Simulation summary

When NaLiAu2Ge2 [No. 44] (+2.4% biaxial strain in the (100) plane, other dimensions held) is calculated with r2SCAN, the density of states within about 0.2 eV of the Fermi level is 0.263 states/eV per atom, the energy relative to the unstrained cell is 8.213 meV/atom and the mean in-plane stress, positive in tension is 2.809 GPa.
We ran MACE-MPA-0 (machine-learned potential) on GaAl2As3 [No. 44] (-1.2% uniaxial strain along [100]) and found that its energy relative to the unstrained cell is 1.030 meV/atom and its uniaxial stress, positive in tension is -1.171 GPa.
When LiCrGeO4 [No. 62] is calculated with PBE+U, the formation energy is -2.28 eV/atom.
We ran rev-vdW-DF2 on Ge4SSe3 [No. 6] (remark: doubtful) and found that its hole mass (harmonic mean over directions) is 0.489 m_e.
When SnSi2Ge3 [No. 44] (+1.2% biaxial strain in the (001) plane) is calculated with PBEsol, the longest distance from Sn to its first shell of neighbours is 2.652 Å and the strain normal to the (001) plane is -0.974 %.
When Mg3CdS3Se [Amm2] is calculated with PBE, the calculated band gap is 1.93 eV.
When In2MnGeTe5 [P3m1] is calculated with rev-vdW-DF2, the density of states within about 0.2 eV of the Fermi level is 0.435 states/eV per atom, the spin polarisation near the Fermi level is 11.33 % and the largest spin moment on one atom is 3.890 μB.
We ran PBEsol on KTaO3 [Pm-3m] (+3% uniaxial strain along [110], other dimensions held) and found that its lowest optical phonon at the zone centre (negative if imaginary) is -141.5 cm⁻¹, its mean electronic relative permittivity is 5.630 and its long-wavelength refractive index (mean over directions) is 2.373. In the lab, unstrained KTaO3 (Pm-3m) shows an electronic permittivity of 4.592. In the lab, unstrained KTaO3 (cubic, Pm-3m) shows a refractive index of 2.24 (single crystal, at 623 nm).
When Sr2CuCl4I2 [No. 139] (at 3 GPa) is calculated with r2SCAN (remark: doubtful), the lattice constant a is 7.212 Å, the lattice constant c is 10.06 Å, the density is 4.025 g/cm³, the shortest distance from Cl to its first shell of neighbours is 2.210 Å, the longest distance from Cl to its first shell of neighbours is 2.210 Å and the change in volume is -12.11 %.
We ran PBE on Bi2FeAlO6 [R3] (+1.5% biaxial strain in the (0001) plane) and found that its volume is 12.6 Å³/atom.
We ran LDA on Ag2GaFeTe4 [No. 82] and found that its density is 6.458 g/cm³, its mean distance to the nearest neighbour is 2.541 Å, its lattice constant a is 6.093 Å, its lattice constant c is 11.80 Å and its mean distance from the Fe site to its 4 nearest neighbours is 2.468 Å.
When Mn2AuIn [No. 123] is calculated with PBEsol, the density of states within about 0.4 eV of the Fermi level is 0.567 states/eV per atom and the largest spin moment on one atom is 3.506 μB.